{"formula": "low-density amorphous structure of InGaZnO₄ at 4.75 grams per cubic centimetre", "case": "O atom (bonded to 1 In and 2 Zn; 3.71 Å from the defect) at an O vacancy holding two H (charge 0; as two H on metals; the missing O was bonded to 2 In, 1 Ga and 1 Zn; nearest metals Zn at 2.0 Å, Ga at 2.4 Å, In at 2.5 Å, In at 2.5 Å and Ga at 3.3 Å)", "xc": "r²SCAN", "remark": "such values missed their lab check; a learned potential made the glass", "¹⁷O quadrupolar coupling constant C_Q [MHz]": 4.56, "quadrupolar asymmetry": 0.50}